CoAu2CuSn4 (space group P3m1) by r²SCAN+SOC → density of states within about 0.4 eV of the Fermi level 0.456 states/eV per atom
Hf2Zr2SnS10 (space group C2/m), sheet, 1 layer by LDA → hole mass (harmonic mean over directions) 0.309 m_e
Sc2TeSe (space group P-6m2), (11-20) surface, 3.9 Å film by HISS → work function 3.63 eV
intermetallic Sr2Au6AgZn (space group No. 12), neutral zinc self-interstitial (Zn_i), supercell of 30 atoms by r2SCAN → largest shift of a host atom 0.443 Å
Sr2GeO4 (space group No. 11), (110) surface, 7.9 Å thin film by AM05 (remark: doubtful: it includes the strain energy of another functional's geometry) → surface energy 0.98 J/m2
Zr6AuGa (space group Pm-3), Si substituting for Ga, 1 in 4 by GAM → density of states within about 0.4 eV of the Fermi level 0.993 states/eV per atom
Nb2W2S7Se (space group No. 156), antimony at the sulfur position (Sb_S) (site 7 of 7), 14.3% Sb-doped by LDA → density of states within about 0.4 eV of the Fermi level 0.326 states/eV per atom
LaZnAsN (space group No. 160), (11-20) surface, 7.9 Å thin film by AM05 → computed band gap 0.00 eV
gallium aluminum nitride (GaAl4N5) (space group No. 82), (100) surface, 3.5 Å thin film by LDA → electron affinity 5.11 eV
epsilon-InSe (space group No. 187), lead at the selenium position (Pb_Se) (site 1 of 2), 25% Pb-doped by HSE06 → computed gap between filled and empty levels 0.000 eV
FeB2O4 (space group No. 15), neutral oxygen vacancy (V_O) (3-fold site), supercell of 28 atoms by r2SCAN (remark: not the ground state) → net spin moment of the cell 16 μB, largest spin moment on one atom 3.643 μB
CrAsTe (space group Pca21), (100) surface, 12.6 Å film by SCAN+rVV10 → ionization energy 5.10 eV